Computed values

Heusler MnCo2Si [Fm-3m], at 7.5 GPa by DFT (PBEsol) => density of states within about 0.2 eV of the Fermi level 0.297 states/eV per atom, mean Fermi velocity 5.230 10⁵ m/s, spin polarisation near the Fermi level 93.29 %, largest spin moment on one atom 2.906 μB, Drude plasma energy (mean over directions) 4.761 eV, resistivity times mean free path, ρλ (mean over directions) 12.52 10⁻¹⁶ Ω m² [experiment: MnCo2Si (L21, Fm-3m) at ambient pressure: ordered moment 3.6 μB (for Mn)]